First-principles data

Task: estimate the r²SCAN + Boltzmann transport with a constant relaxation time result for CaSn (space group Cmcm) (structure optimized with r2SCAN, axes chosen so that b > a > c) (remark: this method missed its lab check on Hall coefficients for a constant mean free path; a component's sign depends on the scattering that is assumed).
Answer: ordinary RH (B ∥ a, B → 0, 295 K) -8.75 ×10⁻¹⁰ m³/C, ordinary RH at 295 K (H ∥ b, low-field limit, negative if electron-like) 7.46 ×10⁻¹⁰ m³/C, normal Hall coefficient at 295 K in a weak magnetic field parallel to c (negative for n-type conduction) 0.856 ×10⁻¹⁰ m³/C and ordinary ⟨RH⟩ (295 K, B → 0, orientation average) -0.142 ×10⁻¹⁰ m³/C